Calculated properties

We ran MS2 on the (001) surface of ZrGe2 (Cmcm) (9.4 Å film) and found that its work function is 4.21 eV.